r²SCAN + T-matrix gives As on Zn's site in ZnInGaO4 in R3m (ordered model, charge +1) (remark: not checked against measurements; the defect's scattering is probably a little low; a weak resonance can come from the cell's size; the real, disordered material conducts heat much less well) a resonant frequency of phonon–defect scattering of 2.1 THz.
PBEsol (partly with r²SCAN force constants) + T-matrix predicts that Zn replacing Si (Zn$_\text{Si}$) in β-Si$_{3}$N$_{4}$ (charge -2) (remark: not checked against measurements; the defect's scattering is probably a little low; a weak resonance can come from the cell's size; this method makes the pure crystal's conductivity far too high) has a resonant frequency of phonon–defect scattering of 4.6 THz.
HSE06 (partly with r²SCAN force constants) + T-matrix gives Ta on Al's site in wurtzite AlN in P63mc (neutral, 2 unpaired electrons) (remark: not checked against measurements; leaves out scattering by the defect's spin or reorientation) a resonant frequency of phonon–defect scattering of 2.9 THz.
r²SCAN + T-matrix predicts that Pt replacing Si (Pt$_\text{Si}$) in 3C-SiC in F$\bar{4}$3m, cubic (charge +2) (remark: not checked against measurements; the defect's scattering is probably a little low; a weak resonance can come from the cell's size) has a resonant frequency of phonon–defect scattering of 3.4 THz.
r²SCAN + T-matrix predicts that interstitial Cl (Cl$_\text{i}$) in Si (charge +1) (remark: not checked against measurements; rough, as an atom is too loosely held to be harmonic) has a resonant frequency of phonon–defect scattering of 1.3 THz.
PBEsol (partly with r²SCAN force constants) + T-matrix gives interstitial Si in zinc-blende AlAs in F-43m (charge +2) (remark: not checked against measurements; the defect's scattering is probably a little low; a weak resonance can come from the cell's size) a resonant frequency of phonon–defect scattering of 1.7 THz.
PBEsol (partly with r²SCAN force constants) + T-matrix gives Ga replacing B (Ga$_\text{B}$) in cubic BAs in F$\bar{4}$3m, cubic (neutral) (remark: not checked against measurements) a resonant frequency of phonon–defect scattering of 3.4 THz.
r²SCAN + T-matrix gives O replacing As (O$_\text{As}$) in GaAs (charge -1, O relaxed off the site) (remark: not checked against measurements; the defect's scattering is probably a little low; a weak resonance can come from the cell's size; rough, as a distortion around the defect is nearly unstable) a resonant frequency of phonon–defect scattering of 1.0 THz.
PBEsol (partly with r²SCAN force constants) + T-matrix predicts that Nb on C's site in C in Fd-3m (charge +1, Nb relaxed off the site) (remark: not checked against measurements; from a small supercell, whose images affect the defect strongly) has a resonant frequency of phonon–defect scattering of 7.2 THz.
PBEsol (partly with r²SCAN force constants) + T-matrix predicts that interstitial B (B$_\text{i}$) in zinc-blende GeSi (ordered model, charge +1) (remark: not checked against measurements; from a small supercell, whose images affect the defect strongly; the real, disordered material conducts heat much less well) has a resonant frequency of phonon–defect scattering of 4.4 THz.
r²SCAN + T-matrix gives interstitial As (As$_\text{i}$) in zinc-blende BP in F$\bar{4}$3m, cubic (charge -1) (remark: not checked against measurements) a resonant frequency of phonon–defect scattering of 4.0 THz.
r²SCAN + T-matrix gives a Br substitutional (Br$_\text{Ge}$) in Ge (charge +1) (remark: not checked against measurements; rough, as its electronic state depends on the k-points; rough, as an atom is too loosely held to be harmonic) a resonant frequency of phonon–defect scattering of 1.3 THz.